Relaxed structures from a DFT study of Be on Al's site in Al8SbAs7 (F-43m)

They can include metastable forms and reference structures, such as a clean host or a free molecule. Learned potentials proposed many of the starting structures, and made any amorphous part.

A periodic cell (Al31As28BeSb4, charge -1), relaxed in r2SCAN:
64
Lattice="0 11.485 0 -11.485 0 0 0 0 11.485" pbc="T T T"
As -2.868 2.867 0.002
Sb -5.755 5.73 0.009
As -8.619 8.618 0.002
Sb -11.385 0.101 0.093
As -8.712 2.773 0.091
Al -4.316 1.43 1.431
Al -1.395 4.27 1.449
Al -10.056 7.17 1.431
Al -7.217 10.091 1.45
Be -9.997 1.49 1.513
Al -7.279 4.208 1.471
Al -4.251 7.235 1.492
Al -1.458 10.029 1.454
As -8.696 0.085 2.782
As -11.401 2.79 2.782
As -2.864 0.006 2.862
As -5.746 2.869 2.869
As -8.617 5.74 2.87
As -2.861 5.729 2.864
As -11.48 8.622 2.862
As -5.757 8.625 2.864
Al -7.272 1.47 4.215
Al -10.016 4.214 4.215
Al -1.487 7.237 4.24
Al -4.249 9.999 4.241
Al -1.393 1.455 4.268
Al -4.314 4.306 4.305
Al -7.179 7.172 4.305
Al -10.031 10.093 4.267
As -11.483 0.002 5.731
Sb -5.75 0.005 5.733
As -8.617 2.87 5.739
As -2.864 2.866 5.725
Sb -11.48 5.736 5.734
As -5.745 5.74 5.742
As -8.62 8.622 5.725
As -2.872 8.614 5.739
Al -10.056 1.43 7.173
Al -4.251 1.494 7.238
Al -1.493 4.246 7.232
Al -7.182 4.304 7.176
Al -9.992 7.236 7.238
Al -4.313 7.174 7.171
Al -7.24 9.993 7.232
Al -1.429 10.057 7.167
As -8.618 0 8.615
As -5.762 2.862 8.626
As -0.001 2.868 8.615
As -8.624 5.723 8.626
As -2.877 5.743 8.611
As -5.743 8.609 8.612
As -0.006 8.624 8.62
As -2.862 11.481 8.62
Al -1.46 1.464 10.027
Al -4.255 4.243 9.996
Al -7.243 7.23 9.997
Al -10.023 10.027 10.027
Al -7.223 1.448 10.096
Al -10.038 4.262 10.097
Al -1.433 7.169 10.052
Al -4.317 10.053 10.053
As -0.003 5.736 11.482
As -2.866 8.621 11.477
As -5.75 11.484 11.483

A periodic cell (Al31As28BeSb4, charge -1), relaxed in r2SCAN:
64
Lattice="0 11.485 0 -11.485 0 0 0 0 11.485" pbc="T T T"
Al -4.308 1.432 1.428
Al -1.431 4.317 1.425
Al -10.052 7.177 1.428
Al -7.167 10.052 1.426
Al -9.989 1.494 1.486
Al -7.228 4.255 1.488
Al -4.248 7.236 1.491
Al -1.496 9.988 1.49
As -5.73 2.884 2.875
As -0.003 2.871 2.865
As -2.867 5.74 2.873
As -8.6 5.754 2.874
As -5.743 8.617 2.873
As -0.007 8.607 2.88
As -8.612 11.481 2.865
As -2.877 11.478 2.88
Al -7.231 1.496 4.245
Al -9.988 4.253 4.245
Al -1.434 1.429 4.311
Al -4.329 4.35 4.345
Al -7.135 7.156 4.344
Al -1.531 7.255 4.29
Al -10.054 10.049 4.311
Al -4.229 9.954 4.29
Sb -5.742 0.001 5.737
As -8.601 2.883 5.744
As -2.867 2.88 5.733
Sb 0.001 5.742 5.738
As -8.603 8.617 5.734
As -0.008 11.474 5.745
As -5.657 5.828 5.814
As -2.959 8.525 5.83
Al -7.132 4.351 7.144
Al -1.472 10.012 7.149
Al -10.052 1.433 7.168
Al -4.247 1.495 7.229
Al -1.526 4.289 7.25
Al -9.988 7.237 7.229
Be -4.319 7.162 7.178
Al -7.193 9.958 7.251
As -2.945 5.831 8.524
As -5.653 8.538 8.524
As -5.738 2.884 8.606
As -0.001 2.885 8.602
As -8.599 5.746 8.606
As -0.005 8.614 8.607
As -8.599 11.483 8.602
As -2.871 11.479 8.608
Al -7.165 1.436 10.041
Al -1.492 1.493 9.983
Al -10.047 4.319 10.041
Al -4.221 4.293 9.95
Al -1.467 7.154 10.011
Al -7.191 7.263 9.95
Al -9.991 9.992 9.983
Al -4.332 10.017 10.011
Sb 0.001 0.001 11.484
As -8.609 2.874 11.473
As -2.871 2.883 11.474
Sb -5.739 5.745 11.475
As -0.003 5.749 11.469
As -8.601 8.612 11.474
As -2.871 8.614 11.47
As -5.735 11.48 11.469

A periodic cell (Al63As56BeSb8, charge -1), relaxed in r2SCAN:
128
Lattice="-11.485 0 11.485 0 11.485 11.485 -11.485 11.485 0" pbc="T T T"
As -5.734 2.87 2.87
As -2.862 5.727 2.865
As -8.615 5.751 2.869
As -11.483 8.623 2.869
As -5.76 8.625 2.864
As -14.345 11.488 2.869
Al -4.304 4.312 4.312
Al -7.174 7.182 4.311
Al -10.03 10.094 4.268
Al -12.875 12.943 4.268
As -2.861 2.865 5.727
Sb -11.488 5.742 5.745
As -5.743 5.743 5.742
As -14.356 8.613 5.747
As -8.621 8.625 5.726
As -2.872 8.615 5.745
Sb -17.226 11.482 5.744
As -11.486 11.485 5.731
As -8.616 2.869 5.751
Al -7.173 4.312 7.18
Al -9.984 7.236 7.234
Al -4.311 7.175 7.173
Al -7.237 9.991 7.228
Al -12.911 10.058 7.168
Al -10.053 12.918 7.157
Al -15.735 12.987 7.236
Al -12.98 15.735 7.229
As -11.481 2.868 8.625
As -5.759 2.865 8.624
As -14.355 5.745 8.615
As -8.62 5.727 8.623
As -2.872 5.746 8.613
As -17.223 8.614 8.615
As -11.488 8.613 8.613
As -5.74 8.614 8.612
As -0.002 8.625 8.626
As -20.1 11.488 8.626
As -14.356 11.483 8.613
As -8.615 11.492 8.609
As -2.861 11.482 8.624
As -11.479 14.355 8.608
As -5.747 14.355 8.615
As -8.615 17.223 8.614
Al -7.236 7.23 9.99
Al -9.986 9.989 9.989
Al -12.98 12.983 9.99
Al -15.741 15.735 9.99
Al -10.028 4.27 10.094
Al -12.911 7.169 10.058
Al -15.8 10.058 10.058
Al -4.306 10.051 10.051
Al -18.702 12.942 10.095
Al -7.173 12.913 10.053
Al -10.057 15.797 10.053
Al -12.919 18.665 10.051
As -14.343 2.868 11.489
Sb -17.224 5.743 11.482
As -11.486 5.731 11.484
As -20.1 8.625 11.486
As -14.356 8.613 11.482
As -8.616 8.608 11.492
As -2.86 8.625 11.483
As -17.239 11.483 11.483
Sb -11.487 11.482 11.483
As -5.737 11.486 11.486
As -14.362 14.354 11.492
As -8.613 14.357 11.48
Sb -17.238 17.219 11.496
As -11.484 17.233 11.485
Sb -22.866 11.593 11.59
As -20.187 14.271 11.565
Al -12.876 4.269 12.943
Al -10.053 7.156 12.917
Al -18.702 10.095 12.94
Al -7.173 10.053 12.912
Al -15.814 12.916 12.917
Al -4.295 12.917 12.916
Al -12.917 15.797 12.912
Al -10.053 18.675 12.915
Al -12.938 21.517 12.945
Al -15.735 7.237 12.987
Al -12.98 9.989 12.984
Be -21.467 12.987 12.99
Al -9.992 12.978 12.977
Al -18.761 15.695 12.953
Al -7.234 15.736 12.981
Al -15.73 18.725 12.973
As -20.183 11.565 14.274
As -22.889 14.269 14.268
As -11.478 8.608 14.355
As -5.747 8.615 14.355
As -14.361 11.492 14.355
As -8.613 11.48 14.356
As -17.233 14.359 14.357
As -11.489 14.357 14.356
As -20.097 17.221 14.358
As -14.355 17.222 14.354
Al -12.98 7.229 15.735
Al -15.742 9.991 15.733
Al -18.759 12.955 15.695
Al -7.234 12.981 15.736
Al -21.503 15.695 15.694
Al -9.988 15.736 15.735
Al -12.974 18.727 15.728
Al -15.726 21.481 15.727
Al -10.057 10.053 15.796
Al -12.916 12.912 15.796
Al -15.801 15.791 15.791
Al -18.663 18.653 15.791
As -8.615 8.614 17.222
Sb -17.238 11.497 17.217
As -11.484 11.486 17.233
As -20.098 14.358 17.221
As -14.355 14.355 17.222
Sb -22.958 17.218 17.217
As -17.228 17.226 17.227
Al -12.919 10.051 18.665
Al -10.053 12.916 18.675
Al -15.731 12.974 18.724
Al -12.974 15.725 18.729
Al -18.664 15.79 18.654
Al -21.482 18.725 18.725
Al -15.796 18.658 18.659
Al -18.728 21.48 18.728
Al -12.938 12.943 21.516
Al -15.725 15.725 21.481
Al -18.727 18.727 21.481
Al -21.511 21.518 21.518

A periodic cell (Al31As28BeSb4, charge -1), relaxed in HSE06:
64
Lattice="0 11.485 0 -11.485 0 0 0 0 11.485" pbc="T T T"
As -2.867 2.867 0.002
Sb -5.758 5.728 0.012
As -8.619 8.619 0.002
Sb -11.378 0.108 0.095
As -8.717 2.769 0.09
Al -4.315 1.43 1.431
Al -10.056 7.171 1.431
Be -10 1.486 1.512
Al -7.283 4.204 1.468
Al -1.395 4.269 1.452
Al -4.253 7.234 1.491
Al -1.454 10.033 1.451
Al -7.217 10.091 1.452
As -8.697 0.084 2.78
As -11.402 2.789 2.78
As -2.861 0.006 2.862
As -5.747 2.87 2.869
As -8.616 5.739 2.869
As -2.862 5.729 2.863
As -11.48 8.625 2.862
As -5.758 8.624 2.864
Al -7.274 1.47 4.212
Al -10.017 4.212 4.212
Al -1.487 7.236 4.241
Al -4.25 9.999 4.241
Al -1.393 1.458 4.267
Al -4.313 4.305 4.305
Al -7.181 7.173 4.305
Al -10.028 10.093 4.267
As -11.483 0.003 5.729
Sb -5.753 0.008 5.73
As -8.616 2.87 5.739
As -2.864 2.865 5.725
Sb -11.479 5.734 5.73
As -5.747 5.74 5.74
As -8.621 8.623 5.726
As -2.872 8.614 5.741
Al -10.056 1.43 7.173
Al -4.252 1.493 7.236
Al -1.491 4.245 7.232
Al -7.182 4.304 7.177
Al -9.993 7.234 7.236
Al -4.314 7.173 7.172
Al -7.241 9.995 7.232
Al -1.428 10.058 7.168
As -8.619 0.002 8.618
As -11.484 2.868 8.618
As -5.762 2.862 8.626
As -8.625 5.724 8.626
As -2.875 5.744 8.612
As -5.742 8.611 8.612
As -0.005 8.623 8.62
As -2.864 11.481 8.62
Al -1.458 1.461 10.029
Al -4.256 4.243 9.997
Al -7.243 7.229 9.997
Al -10.026 10.028 10.029
Al -7.224 1.451 10.097
Al -10.035 4.262 10.097
Al -1.432 7.17 10.055
Al -4.316 10.055 10.055
As -5.753 0 11.483
As -0.001 5.734 11.483
As -2.865 8.621 11.479

A periodic cell (Al31As28BeSb4, net moment 1 μB), relaxed in HSE06 with forces of up to 0.20 eV/Å left:
64
Lattice="0 11.485 0 -11.485 0 0 0 0 11.485" pbc="T T T"
As -2.878 2.88 0.007
Sb -5.756 5.731 0
As -8.607 8.608 0.006
Sb -11.39 0.095 0.092
As -8.716 2.771 0.072
Al -4.317 1.428 1.425
Al -1.402 4.291 1.44
Al -10.059 7.17 1.425
Al -7.197 10.085 1.439
Be -9.948 1.545 1.54
Al -7.277 4.211 1.468
Al -4.245 7.242 1.49
Al -1.469 10.017 1.481
As -8.713 0.061 2.76
As -11.426 2.776 2.761
As -2.869 0.013 2.862
As -5.745 2.87 2.858
As -8.616 5.743 2.858
As -2.864 5.729 2.862
As -11.474 8.618 2.862
As -5.757 8.623 2.862
Al -7.274 1.491 4.198
Al -9.998 4.215 4.199
Al -1.494 7.249 4.237
Al -4.238 9.993 4.236
Al -1.402 1.447 4.274
Al -4.316 4.312 4.3
Al -7.175 7.172 4.3
Al -10.04 10.085 4.274
As -11.482 0.005 5.728
Sb -5.755 0.001 5.719
As -8.621 2.866 5.728
As -2.867 2.868 5.716
As -5.747 5.741 5.735
Sb -0.001 5.733 5.719
As -8.619 8.62 5.716
As -2.87 8.617 5.747
Al -10.057 1.43 7.166
Al -4.242 1.51 7.241
Al -1.499 4.248 7.231
Al -7.179 4.308 7.166
Al -9.978 7.245 7.24
Al -4.313 7.174 7.165
Al -7.239 9.988 7.231
Al -1.422 10.065 7.164
As -8.61 0.012 8.603
As -11.475 2.878 8.604
As -5.766 2.866 8.617
As -8.621 5.721 8.617
As -2.874 5.752 8.605
As -5.735 8.612 8.605
As -0.007 8.633 8.626
As -2.854 11.479 8.626
Al -1.463 1.519 10.023
Al -4.251 4.253 9.985
Al -7.235 7.236 9.984
Al -9.969 10.023 10.022
Al -7.212 1.447 10.088
Al -10.039 4.276 10.088
Al -1.432 7.171 10.053
Al -4.317 10.056 10.052
As -5.748 0.002 11.476
As -0.001 5.739 11.476
As -2.862 8.626 11.469

A periodic cell (Al31As28BeSb4, charge -1), relaxed in DD-RSH-CAM:
64
Lattice="0 11.485 0 -11.485 0 0 0 0 11.485" pbc="T T T"
As -2.867 2.867 0.002
Sb -5.758 5.728 0.012
As -8.619 8.619 0.002
Sb -11.377 0.109 0.096
As -8.717 2.769 0.09
Al -4.315 1.429 1.431
Al -10.057 7.171 1.431
Be -9.999 1.487 1.514
Al -7.283 4.203 1.469
Al -1.396 4.269 1.451
Al -4.252 7.234 1.491
Al -1.454 10.032 1.451
Al -7.217 10.09 1.452
As -8.696 0.084 2.78
As -11.403 2.79 2.78
As -2.861 0.006 2.862
As -5.747 2.87 2.869
As -8.616 5.74 2.869
As -2.862 5.728 2.863
As -11.48 8.625 2.862
As -5.758 8.624 2.863
Al -7.274 1.47 4.212
Al -10.016 4.212 4.212
Al -1.487 7.237 4.24
Al -4.249 9.999 4.24
Al -1.393 1.458 4.267
Al -4.313 4.305 4.305
Al -7.181 7.173 4.305
Al -10.028 10.093 4.267
As -11.483 0.003 5.728
Sb -5.752 0.008 5.73
As -8.616 2.87 5.739
As -2.864 2.865 5.725
Sb -11.478 5.734 5.73
As -5.747 5.739 5.74
As -8.621 8.623 5.725
As -2.872 8.614 5.741
Al -10.056 1.43 7.173
Al -4.252 1.493 7.237
Al -1.491 4.244 7.232
Al -7.182 4.304 7.177
Al -9.993 7.234 7.237
Al -4.314 7.172 7.172
Al -7.242 9.995 7.232
Al -1.428 10.058 7.168
As -8.619 0.002 8.618
As -11.484 2.868 8.618
As -5.763 2.861 8.626
As -8.625 5.723 8.626
As -2.875 5.744 8.612
As -5.742 8.611 8.612
As -0.005 8.623 8.62
As -2.864 11.481 8.62
Al -1.459 1.46 10.029
Al -4.256 4.243 9.997
Al -7.243 7.23 9.997
Al -10.026 10.027 10.029
Al -7.224 1.451 10.097
Al -10.035 4.262 10.097
Al -1.432 7.17 10.055
Al -4.316 10.054 10.055
As -5.753 0 11.483
As -0.001 5.734 11.483
As -2.865 8.621 11.479

A periodic cell (Al31As28BeSb4, net moment 1 μB), relaxed in DD-RSH-CAM with forces of up to 0.19 eV/Å left:
64
Lattice="0 11.485 0 -11.485 0 0 0 0 11.485" pbc="T T T"
As -2.878 2.88 0.006
Sb -5.756 5.731 0.001
As -8.607 8.608 0.005
Sb -11.388 0.097 0.092
As -8.717 2.77 0.071
Al -4.317 1.428 1.425
Al -1.402 4.291 1.44
Al -10.059 7.17 1.425
Al -7.197 10.085 1.439
Be -9.948 1.545 1.542
Al -7.278 4.21 1.468
Al -4.244 7.242 1.491
Al -1.469 10.018 1.48
As -8.712 0.06 2.76
As -11.426 2.777 2.761
As -2.868 0.013 2.861
As -5.744 2.871 2.857
As -8.616 5.743 2.858
As -2.864 5.729 2.863
As -11.474 8.618 2.862
As -5.757 8.623 2.862
Al -7.274 1.491 4.198
Al -9.998 4.215 4.2
Al -1.494 7.25 4.237
Al -4.237 9.993 4.236
Al -1.402 1.447 4.274
Al -4.316 4.312 4.301
Al -7.175 7.171 4.301
Al -10.04 10.085 4.274
As -11.482 0.005 5.727
Sb -5.755 0.001 5.718
As -8.621 2.866 5.728
As -2.867 2.868 5.715
As -5.746 5.741 5.735
Sb -0.001 5.733 5.719
As -8.619 8.62 5.716
As -2.87 8.617 5.747
Al -10.057 1.43 7.166
Al -4.241 1.511 7.241
Al -1.499 4.247 7.231
Al -7.179 4.309 7.166
Al -9.977 7.246 7.241
Al -4.313 7.174 7.165
Al -7.24 9.988 7.231
Al -1.422 10.065 7.165
As -8.61 0.012 8.603
As -11.475 2.878 8.604
As -5.767 2.866 8.617
As -8.621 5.72 8.617
As -2.874 5.752 8.604
As -5.735 8.612 8.605
As -0.008 8.632 8.626
As -2.854 11.479 8.626
Al -1.463 1.518 10.023
Al -4.25 4.252 9.984
Al -7.235 7.236 9.984
Al -9.97 10.023 10.022
Al -7.212 1.447 10.088
Al -10.039 4.275 10.088
Al -1.432 7.171 10.053
Al -4.317 10.056 10.052
As -5.748 0.001 11.476
As -0.001 5.739 11.475
As -2.862 8.626 11.469
